First-principles data

At the HSE06 ΔSCF on r²SCAN+rVV10 geometries level, a surface Hf atom (bonded to 4 O and 2 F, and to C of the adsorbate; 1.1 Å below the adsorbate-free surface's top heavy atom) beside intact adsorbed CO on fluorinated monoclinic HfO2(001), with 7.6 bridging F per nm² (coverage 0.95 per nm²) (remark: its lab check passed, but had no case like this; one of several forms of this termination; the surface is metastable, as it has a lower form; its calibration, in a metal, may not carry over; less sure for a transition metal in a compound) shows a binding energy Eb of the hafnium 4f7/2 level with respect to the vacuum level of the surface without adsorbates (calibrated to one measured line) of 22.75 eV.
At the PBEsol ΔSCF on r²SCAN+rVV10 geometries level, a Hf atom (bonded to 4 F, and to 2 O of the surface) of intact adsorbed HfF4 on amorphous SiO2 with 4.1 F per nm² (coverage 0.69 per nm²) (remark: its lab check passed, but had no case like this; one small patch, and a learned potential made the glass; the surface is metastable, as it has a lower form; its calibration, in a metal, may not carry over; less sure for a transition metal in a compound) shows a binding energy Eb of the hafnium 4f7/2 level with respect to the vacuum level of the surface without adsorbates (calibrated to one measured line) of 23.47 eV.